DFT results

crystal; case; method; remark; result
palladium interstitial in amorphous HfO2; q = 0, average of the lowest-energy sites of the cells; r2SCAN+rVV10 on r2SCAN geometries; "not checked against measurements; a learned potential made the glass; the glass settled further in some cells"; "E_sol (ref. bulk Pd) 1.32 eV; solution energy relative to a free palladium atom -3.12 eV"
amorphous InZnO_x (In/Zn = 1/2); "Zn atom (bonded to 5 O; to 4 O without the defect; 2.31 Å from the defect) at an O vacancy (charge +2; the missing O was bonded to 1 In and 3 Zn; nearest metals Zn at 1.9 Å, Zn at 2.3 Å, In at 2.3 Å, Zn at 2.6 Å and Zn at 2.9 Å)"; LAK on r2SCAN geometries; "such values missed their lab check; a learned potential made the glass"; C_Q(⁶⁷Zn) -25.9 MHz
DB_As (back bonds to two Ga) near the interface between Al2O3 and (001)-oriented GaAs with As termination; 0.7 Å into the GaAs from interface 1, the upper As-terminated (001) face of GaAs against Al2O3, total charge 0, reaction: As-H → bare As + H on a nearby anion; HISS; "one path at one site in one model; not checked against measurements"; forward reaction barrier 1.53 eV
La/Cl co-substituted rutile TiO2 (1 Ti-site La and 1 O-site Cl per 16 f.u.); energetically most favorable arrangement found, stress-free monoclinic cell (Cm); DFT (PBEsol); "not checked against measurements; the rutile cell can't hold a distortion that may lower it; its symmetry isn't settled; a negative frequency is imaginary"; "softest optical mode frequency at Γ (48 atoms per cell, LO-TO splitting not included) -14 cm-1; highest optic-mode wavenumber at the Brillouin-zone centre (cell of 48 atoms, LO–TO splitting omitted) 820 cm-1"
H-covered Ge(111) with one adatom bound to each topmost Ge; etch step (*Ge)SiH3 + HF(g) → *GeH + SiH3F(g) (HF breaking the last Si-Ge back bond), cell area 1.25 nm²; HSE06-D3(BJ)//r2SCAN+rVV10; r2SCAN+rVV10 missed its lab check on barriers; "E(TS) − E(adsorbed reactants) 1.59 eV; transition-state energy minus the sum of the isolated reactant energies 1.45 eV; backward activation energy E_a,b (adsorbed products as reference) 2.21 eV"
the reaction TaCl5* → TaCl4* + Cl* on Si-terminated TaSi2(10-12) precovered with 11.8 Si per nm²; 1.53 nm² cell; harmonic transition-state theory on r2SCAN+rVV10//rev-vdW-DF2; "the same calculation in rev-vdW-DF2 missed its lab check on clean surfaces' barriers; a ligand has nearly left the adsorbed molecule; may be too fast, as any rise to the separated fragments isn't counted"; "log10(k_1/s⁻¹), forward step, T = 200 °C 12.2; log10(k_1/s⁻¹), forward step, T = 300 °C 12.3; log10(k_1/s⁻¹), forward step, T = 400 °C 12.3"
wurtzite ZnO(0001) sandwiched between short-circuited Zr(0001) electrodes; 8 cation planes thick, hcp Zr strained to fit the film, single domain, planes counted from the interface that the polarization points away from; r2SCAN+rVV10; "not checked against measurements; an interface reacted"; "out-of-plane polar off-centering of cations relative to anions in cation plane 1 3.09 Å; out-of-plane polar off-centering of cations relative to anions in cation plane 2 0.61 Å; out-of-plane polar off-centering of cations relative to anions in cation plane 3 0.63 Å; out-of-plane polar off-centering of cations relative to anions in cation plane 4 0.62 Å; out-of-plane polar off-centering of cations relative to anions in cation plane 5 0.62 Å; out-of-plane polar off-centering of cations relative to anions in cation plane 6 0.62 Å"
reaction Ti(N(CH3)2)Cl2* → Ti(N(CH3)2)Cl* + Cl* on Si/Ti-terminated Ti5Si3(0001); -; optB88-vdW//rev-vdW-DF2; "the same calculation in rev-vdW-DF2 missed its lab check; the program warned about an electronic state"; barrier height from the adsorbed reactant to the transition state 0.44 eV
F at an interstitial site in amorphous In-Zn oxide (In:Zn = 1:5 at. ratio); site where it relaxes to a fluoride ion in the -1 charge state, d(F–Zn) = 1.96, 2.04, 2.10 Å, E_F = E_C, μ_F = ½E(F2); DFT (r2SCAN); "a learned potential made the glass; not checked against measurements; one site in one model"; formation energy at charge -1 -2.67 eV
bare Ta(110); ordered monolayer of the thiol C11H25NS (R-SH → RS* + ½ H2, R = 11-aminoundecyl), 5.21 molecules per nm², 2 per cell; BEEF-vdW on rev-vdW-DF2 geometries; not checked against measurements; "ΔE_rxn per molecule (vs uncoated surface + gas, negative if favourable) -2.96 eV; φ (uncoated substrate) 5.01 eV"
a bilayer of SnSSe (S-Sn-Se from the bottom) midway between AbC AcB and AbC BaC stacking; sites lettered from the bottom, anions in capitals; r2SCAN+rVV10; not checked against measurements; "relative stacking energy (AbC AcB set to zero) 15.25 meV per unit cell; vertical separation between the closest atomic planes of neighboring layers 3.225 Å; dipole potential step (upper vacuum relative to lower vacuum) 556.6 mV"
bare Mo(110); "surface Mo atom (bonded to 10 Mo, and to N of the adsorbate; 0.2 Å above the adsorbate-free surface's top heavy atom; one of 3 alike) beside intact adsorbed Hf(NEt2)4, coverage 0.65 per nm²"; RPBE ΔSCF on r2SCAN+rVV10 geometries; its lab check passed, but had no case like this; "binding energy of the Mo 3d5/2 photoemission line (zero at the Fermi level, calibrated using one measured line) 227.77 eV; Mo 3d5/2 relative binding energy (substrate line set to zero) -0.13 eV"